Simulation summary

According to rev-vdW-DF2, solid Zn(C14H28N3OS)2 (C14H28N3OS has SMILES CC(C)N(C(=O)N=C([S-])N(C(C)C)C(C)C)C(C)C) (molecular solid, SG P21, 2 f.u./primitive cell) has a mean Zn-O bond length of 1.994 Å, a mean Zn-S bond length of 2.269 Å, a shortest intermolecular C-H contact of 2.54 Å, a shortest intermolecular H-H contact of 2.19 Å, a shortest intermolecular S-H contact of 2.92 Å and a shortest intermolecular Zn-C contact of 4.13 Å.

According to rev-vdW-DF2, solid Zn2(C8H18NO)2(Et)2 (C8H18NO has SMILES CC(CC(C)(C)[O-])N(C)C) (crystalline molecular solid, P1̄ symmetry, primitive-cell Z = 1) has a mean Zn-O bond length of 2.006 Å, a mean Zn-C bond length of 1.981 Å, a mean Zn-N bond length of 2.225 Å, a shortest intermolecular H-H contact of 2.24 Å, a shortest intermolecular C-H contact of 2.86 Å and a shortest intermolecular C-C contact of 3.58 Å.

At the rev-vdW-DF2 level, solid Zn2(C6H14NO)2(Et)2 (C6H14NO has SMILES CC([O-])CCN(C)C) (molecular crystal in the P1̄ structure, primitive cell of 2 formula units) (remark: the volume may be wrong, to judge by measurements) shows a mean Zn-O bond length of 2.012 Å, a mean Zn-C bond length of 1.983 Å, a mean Zn-N bond length of 2.230 Å, a shortest intermolecular C-H contact of 2.64 Å, a shortest intermolecular H-H contact of 2.21 Å and a shortest intermolecular C-C contact of 3.40 Å.